According to DFT-r2SCAN, an ytterbium chromite orthochromite(001) slab (outermost layer 2 O, subsurface O) has an outer atoms move out from slab middle (O) of -0.18 Å.
At the DFT-r2SCAN level, the (31-1) surface of Ba2LaAg5S6 (C2/m) (ending in S over Ag) shows an outer atoms move out from slab middle (S) of -0.08 Å.